Computed values

HfNbBi in C2/m by r2SCAN → ε_2 at 0.5 eV excluding the intraband (Drude) term 28, ε_2 at 0.75 eV excluding the intraband (Drude) term 24, ε_2 at 1 eV excluding the intraband (Drude) term 21, ε_2 at 1.25 eV excluding the intraband (Drude) term 20, ε_2 at 1.5 eV excluding the intraband (Drude) term 21, ε_2 at 2 eV excluding the intraband (Drude) term 23